Calculated properties

formula, space group, theory, result
Fr2CsK3Br6 (francium cesium potassium bromide), "C2/m, monoclinic", r2SCAN, density 3.782 g/cm³; mean distance to the nearest neighbour 3.424 Å; lattice constant a 8.514 Å; lattice constant b 14.74 Å; lattice constant c 8.701 Å; β of the conventional cell 109.0 °
Cd4SSeTe2, P-42m, r2SCAN, computed smallest direct gap 0.928 eV
CaPbF6, Fm-3m, BLYP, volume 21.3 Å³ per atom
intermetallic Cu4AlSn, "F-43m, cubic", r2SCAN, volume 13.9 Å³ per atom